Computed values

Ge3O4 (space group P2_1/c) (uniaxial strain ε = -0.75% along [001]) was studied in r2SCAN+rVV10, where its computed smallest direct gap equals 2.946 eV.